DFT results

- Si(100)-(2×1) slab with one OH at the same end of every dimer in a row and one H at the opposite end, surface Si atom (bonded to O and 3 Si; 1.5 Å below the surface's top heavy atom; one of 4 alike): r2SCAN ΔSCF on r2SCAN+rVV10 geometries Si 2p3/2 core ionization energy (vacuum-level reference, calibrated using one measured peak) 104.55 eV, Si 2p3/2 relative binding energy (substrate line set to zero) 0.98 eV, Si 2p3/2 core-level shift excluding final-state screening, relative to the same line of the substrate 0.60 eV, core-hole screening contribution to the Si 2p3/2 BE shift relative to the substrate signal 0.38 eV
- SiO₂(101) (α-cristobalite, single SiOH: 4.9 nm⁻²), Si atom (in C4H11NSi; bonded to N and 2 C, and to O of the surface) of the adsorbed product of the step O-SiMe2(NMe2)* + H → O-SiMe2(NMeCH2)* + H2 (earlier: SiMe2(NMe2)2 binds at O-H and loses NMe2 as HNMe2), adsorbed at a surface density of 0.61 × 10¹⁴ per cm²: r2SCAN ΔSCF on r2SCAN+rVV10 geometries (remark: its lab check passed, but had no case like this; the product may have lower forms) Si 2p3/2 core-level binding energy (CLBE, from the surface's pre-adsorption vacuum level, aligned to one measured peak) 107.03 eV, Si 2p3/2 relative binding energy (substrate line set to zero) -1.62 eV, Si 2p3/2 core-level shift excluding final-state screening, relative to the same line of the substrate -1.32 eV, core-hole screening contribution to the Si 2p3/2 BE shift relative to the substrate signal -0.30 eV